Computed values

Ta3Nb2VAs3P3 (C2), Ge incorporated on the As sublattice (Ge(As)) (next to 2 Nb and 4 Ta), doped with 11.1% germanium by DFT (r2SCAN) -> a 4.765 Å, b 11.51 Å, lattice constant c 7.521 Å, average nearest-neighbor distance at the 6-coordinate dopant site 2.602 Å, atomic volume change ΔΩ/Ω0 0.098 %
Ta2NbWSi8 (P2/m), Hf incorporated on the Ta sublattice (HfTa) (site 2 of 2), 1/8 substitution by DFT (r2SCAN) -> a 6.550 Å, b 3.240 Å, lattice constant c 8.737 Å, average nearest-neighbor distance at the 10-coordinate dopant site 2.726 Å, atomic volume change ΔΩ/Ω0 0.574 %
chalcopyrite zinc silicon arsenide (I-42d), Bi incorporated on the As sublattice (BiAs), 1/16 substitution by DFT (r2SCAN) -> a 5.652 Å, lattice constant c 10.99 Å, average nearest-neighbor distance at the 4-coordinate dopant site 2.616 Å, atomic volume change ΔΩ/Ω0 2.265 %
In4P2AsSb (Amm2), S substituting for As (site 1 of 2), 12.5% S by DFT (r2SCAN) -> a 4.331 Å, b 8.650 Å, lattice constant c 24.50 Å, average nearest-neighbor distance at the 4-coordinate dopant site 2.672 Å, atomic volume change ΔΩ/Ω0 0.268 %
HfZrZn4 (F-43m), Ti substituting for Hf, 1 in 4 by DFT (r2SCAN) -> a 7.297 Å, average nearest-neighbor distance at the 16-coordinate dopant site 3.045 Å, atomic volume change ΔΩ/Ω0 -0.637 %
Fe3Co5Ni2 (Cm) by DFT (PBEsol) -> a 15.19 Å, b 2.452 Å, lattice constant c 5.883 Å, D_calc 9.086 g/cc, avg. NN distance rNN 2.435 Å, conventional-cell β 104.8 degrees
Y3Cu2Ga9 (C2/m), Pb substituting for Ga (6-fold site), 1 in 18 by DFT (r2SCAN) (remark: doubtful: the cells may differ in a second way, such as a distortion that only some of them made, so their differences needn't come from the stated change) -> a 12.92 Å, b 10.16 Å, lattice constant c 4.158 Å, average nearest-neighbor distance at the 6-coordinate dopant site 2.852 Å, atomic volume change ΔΩ/Ω0 3.744 %
Zr3Mo3N4 (R32), vanadium incorporated on the Zr sublattice, 1/12 substitution by DFT (r2SCAN) -> a 5.269 Å, lattice constant c 15.65 Å, average nearest-neighbor distance at the 4-coordinate dopant site 2.151 Å, atomic volume change ΔΩ/Ω0 -1.314 %